1. (101)-oriented alpha-cristobalite SiO2 with 4.9 Q3 Si-OH surface sites per nm², band of the bend of CH bonded to two C and Hf (mixed with the C-C stretch of CH bonded to two C and Hf; the 4th highest in wavenumber of 6 such; 2 modes per cell) at the reacting site after the step O-H* + HfCp(NMe2)3 → O-Hf(C5H5)(NMe2)2* + HNMe2, 1.6 nm² per periodic cell: r2SCAN+rVV10 (remark: the product may have lower forms) share of the assigned vibration in the band 59 %
2. p(2×2) buckled-dimer reconstruction of clean Si(100), band of the skeletal bend at N bonded to two C and Si (mixed with the motion of the slab's own bonds; skeletal bend at Si bonded to N and three Si; the lower in wavenumber of 2 such; one mode per cell) at the reacting site after the step Hf(NEtMe)4 → Hf(NEtMe)3* + NEtMe*, 1.2 nm² per periodic cell: r2SCAN+rVV10 (remark: the product may have lower forms; less sure, as it couples to atoms that were held) share of the assigned vibration in the band 31 %